1. SnGeH, sheet: DFT-LDA VBM depth below vacuum 4.66 eV
2. Ga$_2$AlPAs$_2$ in #44, (010) face, 18.0 Å thick: PBEsol+D3(BJ) VBM depth below vacuum 5.15 eV
3. alpha-Ga2O3 in R-3c, (0001) surface, 9.0 Å film: HSE06@PBE VBM depth below vacuum 7.98 eV
4. InGaSeTe, two-dimensional structure: PBEsol+D3(BJ) (remark: doubtful) VBM depth below vacuum 4.84 eV
5. MgCu2TiO4 in C2/m, (010) surface, 6.1 Å film: GGA-PBE VBM depth below vacuum 4.78 eV
6. TlGaGe$_2$Te$_2$ in #160, two-dimensional structure, 1 monolayer: r2SCAN+rVV10 (remark: doubtful) VBM depth below vacuum 5.23 eV
7. MgSnAs2 in R3m, (11-20) surface, 8.6 Å film: GGA-PBE VBM depth below vacuum 5.11 eV
8. Bi$_4$Sb$_4$Se$_7$STe$_4$, two-dimensional structure: GGA-PBEsol (remark: doubtful) VBM depth below vacuum 5.61 eV
9. ordered Mg$_{0.25}$Zn$_{0.75}$O in #38, (010) face, 11.9 Å thick: GGA-PBE VBM depth below vacuum 5.89 eV
10. ordered Zr$_{0.5}$Ti$_{0.5}$O$_2$ in #4, (100) face, 9.9 Å thick: PBE+U VBM depth below vacuum 7.11 eV
11. In$_3$GaSe$_3$S in #8, two-dimensional structure, 1 monolayer: PBE+D4 (remark: doubtful) VBM depth below vacuum 5.94 eV
12. YNbO$_4$ in #4, (100) face, 15.3 Å thick: HSE06@PBE VBM depth below vacuum 7.99 eV
13. tetragonal SnO, two-dimensional structure, 2 monolayers: rev-vdW-DF2 VBM depth below vacuum 4.77 eV [expt.: SnO (P4/nmm): ionisation energy 4.65 eV (film, p-type, measured in air, photoelectron spectroscopy in air)]
14. tetragonal HfO$_2$, (100) face, 9.0 Å thick: GGA-PBEsol VBM depth below vacuum 5.06 eV
15. wurtzite MgTe, (10$\bar{1}$0) face, 15.8 Å thick: r²SCAN VBM depth below vacuum 6.07 eV
16. A-type Y$_2$O$_3$, (0001) face, 11.6 Å thick: HSE06@PBE VBM depth below vacuum 7.58 eV